Simulation summary

We ran DFT-PBEsol on half-Heusler ScAuSn [F-43m] and found that its ΔE_f is -0.83 eV per atom.

We ran DFT-PBEsol on Föppl-structure lithium peroxide (+1.6% biaxial strain parallel to (0001)) and found that its frequency of the lowest Γ-point optical mode (negative values denote imaginary frequencies) is 132.4 cm-1, its average lattice thermal conductivity at room temperature is 4.493 W/mK, its lattice thermal conductivity perpendicular to the c axis at room temperature is 4.824 W/mK and its average κ_L at room temperature (isotopically pure) is 4.525 W/mK.

When Al3BN2P2 [No. 8] is calculated with DFT-PBEsol, the conduction-band effective mass is 0.48 m0.

When HgS3SnTe2Zn3 [No. 8] is calculated with optPBE-vdW, the calculated energy band gap is 0.78 eV.